Computed values

According to ωB97X-D3(BJ), the exit-channel complex of the gas-phase WO2Cl2 + In(CH3)3 → WO2(CH3)Cl + In(CH3)2Cl ligand exchange (multiplicity: singlet) has an In-Cl bond distance (bond that forms during the reaction) of 2.56 Å and a Mayer bond order of the In–Cl bond formed in the reaction of 0.47.